Computed values

| formula | symmetry | functional | crystallographic density D_x [g/cc] | energy relative to the most stable decomposition products [meV atom⁻¹] | E_coh per atom [eV/atom] |
|---|---|---|---|---|---|
| RbCuO | I4/mmm | r2SCAN meta-GGA | 4.19 | -56 | 3.55 |